{"compound": "bare monoclinic HfO2(-111)", "system": "ordered monolayer of the carboxylic acid C12H24O2 (R-COOH → RCOO* + H*, R = undecyl, H* on a surface anion), 2.29 molecules per nm², 1 per cell", "method": "r²SCAN+rVV10 on rev-vdW-DF2 geometries", "remark": "this kind of calculation missed its lab check; such changes were mostly too negative", "surface-dipole contribution to the work function change on coating (vacuum-level step, no band bending) [eV]": -1.46}
{"compound": "clean copper (100) surface", "system": "ordered monolayer of the alkyne C20H38 (R-C≡CH → RCC* + ½ H2, R = octadecyl), packing density 5.26 molecules/nm², 2 per supercell", "method": "r²SCAN+rVV10 on rev-vdW-DF2 geometries", "remark": "this kind of calculation missed its lab check; such changes were mostly too negative", "ΔWF upon coating [eV]": -2.07}
{"compound": "clean tantalum (110) surface", "system": "ordered monolayer of the phosphonic acid C12H27O3P (R-PO(OH)2 → RPO3H* + ½ H2, R = dodecyl), packing density 4.35 molecules/nm², 1 per supercell", "method": "rev-vdW-DF2", "remark": "this kind of calculation missed its lab check; such changes were mostly too negative", "ΔWF upon coating [eV]": -2.46}
{"compound": "bare Mo(110)", "system": "ordered monolayer of the phosphonic acid C8H19O3P (R-PO(OH)2 → RPO3H* + ½ H2, R = octyl), 4.09 molecules per nm², 2 per cell", "method": "optB88-vdW on rev-vdW-DF2 geometries", "remark": "this kind of calculation missed its lab check; such changes were mostly too negative; noisy by about 0.05 eV", "ΔWF upon coating [eV]": -2.39}
{"compound": "clean (0001) facet of α-phase Al2O3", "system": "ordered monolayer of the alcohol C12H26O (R-OH → RO* + H*, R = dodecyl, H* on a surface anion), packing density 5.11 molecules/nm², 1 per supercell", "method": "optB88-vdW on rev-vdW-DF2 geometries", "remark": "this kind of calculation missed its lab check; such changes were mostly too negative", "surface-dipole contribution to the work function change on coating (vacuum-level step, no band bending) [eV]": 1.30}
{"compound": "pristine Cu2O(111)", "system": "ordered monolayer of the alcohol C18H38O (R-OH → RO* + H*, R = octadecyl, H* on a surface anion), packing density 3.23 molecules/nm², 1 per supercell", "method": "optB88-vdW on rev-vdW-DF2 geometries", "remark": "this kind of calculation missed its lab check; such changes were mostly too negative; a non-stoichiometric surface may be more stable; protons moved, so the layer isn't quite the equation's product; includes a rearrangement of the surface", "surface-dipole contribution to the work function change on coating (vacuum-level step, no band bending) [eV]": -1.92}
{"compound": "clean tungsten (110) surface", "system": "ordered monolayer of the phosphonic acid C4H11O3P (R-PO(OH)2 → RPO3* + H2, R = butyl), packing density 4.04 molecules/nm², 2 per supercell", "method": "BEEF-vdW on rev-vdW-DF2 geometries", "remark": "this kind of calculation missed its lab check; such changes were mostly too negative", "ΔWF upon coating [eV]": -1.59}
{"compound": "clean iridium (111) surface", "system": "ordered monolayer of the thiol C12H26S (R-SH → RS* + ½ H2, R = dodecyl), packing density 3.93 molecules/nm², 1 per supercell", "method": "BEEF-vdW on rev-vdW-DF2 geometries", "remark": "this kind of calculation missed its lab check; such changes were mostly too negative", "ΔWF upon coating [eV]": -1.83}
{"compound": "clean monoclinic WO3(001)", "system": "ordered monolayer of the thiol C18H38S (R-SH → RS* + H*, R = octadecyl, H* on a surface anion), packing density 3.69 molecules/nm², 2 per supercell", "method": "rev-vdW-DF2", "remark": "this kind of calculation missed its lab check; such changes were mostly too negative; protons moved, so the layer isn't quite the equation's product", "surface-dipole contribution to the work function change on coating (vacuum-level step, no band bending) [eV]": -1.84}
{"compound": "bare (101) surface of anatase TiO2", "system": "ordered monolayer of the thiol C6H6S (R-SH → RS* + H*, R = phenyl, H* on a surface anion), packing density 3.45 molecules/nm², 2 per supercell", "method": "r²SCAN+rVV10 on rev-vdW-DF2 geometries", "remark": "this kind of calculation missed its lab check; such changes were mostly too negative", "surface-dipole contribution to the work function change on coating (vacuum-level step, no band bending) [eV]": -0.38}
{"compound": "clean monoclinic ZrO2(-111)", "system": "ordered monolayer of the amine C8H19N (R-NH2 → RNH2*, R = octyl), packing density 2.25 molecules/nm², 1 per supercell", "method": "optB88-vdW on rev-vdW-DF2 geometries", "remark": "this kind of calculation missed its lab check; such changes were mostly too negative", "surface-dipole contribution to the work function change on coating (vacuum-level step, no band bending) [eV]": -1.59}
{"compound": "clean ruthenium (0001) surface", "system": "ordered monolayer of the carboxylic acid C3H6O2 (R-COOH → RCOO* + ½ H2, R = ethyl), packing density 5.29 molecules/nm², 1 per supercell", "method": "optB88-vdW on rev-vdW-DF2 geometries", "remark": "this kind of calculation missed its lab check; such changes were mostly too negative; noisy by about 0.05 eV", "ΔWF upon coating [eV]": -1.76}
{"compound": "clean silver (111) surface", "system": "ordered monolayer of the carboxylic acid C19H38O2 (R-COOH → RCOO* + ½ H2, R = octadecyl), packing density 3.97 molecules/nm², 2 per supercell", "method": "rev-vdW-DF2", "remark": "this kind of calculation missed its lab check; such changes were mostly too negative", "ΔWF upon coating [eV]": -0.19}
{"compound": "clean cobalt (0001) surface", "system": "ordered monolayer of the carboxylic acid C12H24O2 (R-COOH → RCOO* + ½ H2, R = undecyl), packing density 5.44 molecules/nm², 2 per supercell", "method": "r²SCAN+rVV10 on rev-vdW-DF2 geometries", "remark": "this kind of calculation missed its lab check; such changes were mostly too negative", "ΔWF upon coating [eV]": -1.63}
{"compound": "Si(111), with one H on each top Si atom", "system": "ordered monolayer of the alkyne C14H26 (Si-H* + R-C≡CH → Si-CH=CHR*, R = dodecyl), 3.13 molecules per nm², 2 per cell", "method": "BEEF-vdW on rev-vdW-DF2 geometries", "remark": "this kind of calculation missed its lab check; such changes were mostly too negative", "surface-dipole contribution to the work function change on coating (vacuum-level step, no band bending) [eV]": -0.85}
{"compound": "clean rhodium (111) surface", "system": "ordered monolayer of the thiol C8H18S (R-SH → RS* + ½ H2, R = octyl), packing density 4.02 molecules/nm², 1 per supercell", "method": "rev-vdW-DF2", "remark": "this kind of calculation missed its lab check; such changes were mostly too negative", "ΔWF upon coating [eV]": -1.63}